Computed values

Calculations on Zr7P4 (No. 12) (structure optimized with r2SCAN, axes chosen so that a > c > b) with r2SCAN + Boltzmann transport with a constant mean free path (remark: not checked against measurements) yield an orbital magnetoresistance with the field perpendicular to the current (three-axis average, field × mean free path = 100 T nm) of 4.1 %, an orbital magnetoresistance with the field perpendicular to the current (three-axis average, field × mean free path = 1000 T nm) of 93 %, an orbital Δρ/ρ (B ∥ I, three-axis average, Bℓ = 100 T nm) of 2.1 % and an orbital Δρ/ρ (B ∥ I, three-axis average, Bℓ = 1000 T nm) of 32 %.
Calculations on SrAuSi3 (I4mm) (r2SCAN structure) with r2SCAN + SOC + Boltzmann transport with a constant mean free path (remark: not checked against measurements) yield an orbital magnetoresistance with the field perpendicular to the current (three-axis average, field × mean free path = 100 T nm) of 1.2 %, an orbital magnetoresistance with the field perpendicular to the current (three-axis average, field × mean free path = 1000 T nm) of 18 %, an orbital Δρ/ρ (B ∥ I, three-axis average, Bℓ = 100 T nm) of 0.46 % and an orbital Δρ/ρ (B ∥ I, three-axis average, Bℓ = 1000 T nm) of 4.4 %.